Formula, System, Method, Remark, net per-cycle Mo growth at 100 °C [atoms/nm²], net per-cycle Mo growth at 200 °C [atoms/nm²]
"MoOF₄ + HI + H₂ thermal ALD of Mo on an Mo(110) substrate, reactants dosed in the order listed", "doses: 10 Pa for 2 s then 100 Pa for 10 s then 100 Pa for 10 s, with 5 s purges", a mean-field microkinetic model on RPBE//rev-vdW-DF2 (worse than guessing on published processes), "this model missed its lab check; saturation is unsure, as dense layers rebuild the surface; no growth of Mo; that may be false, as this functional puts deposition too far uphill", 0.00, 0.031